Calculated properties

Q: What does r2SCAN give for CaIn$_3$Ge$_4$ [No. 7]?
A: The ΔH$_f$ is -0.2 eV atom⁻¹.

Q: What does r2SCAN+U give for V$_2$SiO$_6$ [No. 136]?
A: The magnetic moment is 0.0 μB per atom.

Task: estimate the HSE06 result for CuMg$_2$NiO$_4$ [No. 74].
Answer: ΔH$_f$ -1.9 eV atom⁻¹

Q: What does r2SCAN+U give for NiIn2GeO6 [P1]?
A: The magnetic moment is 0.0 μB per atom.